crystal & symmetry & case & theory & density of states N(E) averaged over approximately E_F ± 0.4 eV [states/eV per atom] \\
\hline
NbWSSe₃ & Pmn2₁ & tellurium at the sulfur position (Te_S), 1 in 4 & OFR2 & 0.442 \\
SrLa₄ & I4/mmm & - & r²SCAN & 1.510 \\